spinel nickel germanate, aluminum dopant on a nickel site (AlNi), 1 of 8 replaced / HISS (remark: doubtful: the moment doesn't fit the electron count, so bands are partly filled on this k-mesh) / theoretical largest E_g near the Fermi energy 4.501 eV / theoretical energy gap between occupied and unoccupied states 0.000 eV / total magnetization of the cell 13.25 Bohr magnetons / max. atomic spin moment m_s 1.752 Bohr magnetons
AlIn3P2Sb2 [Amm2, #38] / r²SCAN+SOC / theoretical largest E_g near the Fermi energy 0.283 eV / theoretical energy gap between occupied and unoccupied states 0.283 eV